First-principles data

At the DD-RSH-CAM level, interstitial Pt in HfSiO4 (I41/amd) shows a dNN(Pt–O) at q = +4 of 1.95 Å, a dNN(Pt–O) at q = +3 of 1.96 Å, a dNN(Pt–O) at q = +2 of 1.96 Å, a dNN(Pt–O) at q = +1 of 2.00 Å, a dNN(Pt–O) at q = 0 of 1.99 Å and a dNN(Pt–Si) at q = -2 of 2.20 Å.
At the HSE06-D3(BJ)//r2SCAN+rVV10 level, the ligand transfer F* + Ga(NMe2)3 → NMe2* + GaF(NMe2)2, which hands NMe2 to a top La atom (originally bonded to 9 F) on (0001) surface of LaF3 (surface unit cell of 1.33 nm²) (remark: not checked against measurements) shows a pre-reaction adsorption energy, negative for a bound state of -1.90 eV, a reaction energy from the separated reactants to the separated products of 1.08 eV, an energy of reaction from the isolated reactants to the adsorbed products, without desorption of -0.45 eV and a desorption energy of the gaseous reaction product of 1.53 eV.